1. BaCrF5 [P212121, No. 19], at 600 K: r2SCAN+U single-grain lattice thermal conductivity κl (a axis, 100 nm grain) 0.85 W/(m K), b-axis lattice thermal conductivity of a single 100 nm grain 0.81 W/(m K), grain-interior phonon thermal conductivity parallel to c at 100 nm grain size 0.93 W/(m K)
2. τ-B6Co21V2: DFT (r2SCAN) V RMS displacement per axis at 298 K 0.067 Å, Co RMS displacement per axis at 298 K 0.061 Å, B RMS displacement per axis at 298 K 0.069 Å